Computed values

| Compound | System | Theory | Remark | Average defect-induced change in the initial-state O 1s binding energy of the same atoms [eV] |
|---|---|---|---|---|
| amorphous Ga-Zn oxide (Ga:Zn = 1:5) | 16 O atoms (those within 4 Å of the defect) at an O vacancy holding two H (charge 0; as two H on metals; the missing O was bonded to 1 Ga and 3 Zn; nearest metals Ga at 1.8 Å, Zn at 2.0 Å, Zn at 2.7 Å, Zn at 2.8 Å and Zn at 3.1 Å) | DFT-r2SCAN | not checked against measurements; a learned potential made the glass | 0.10 |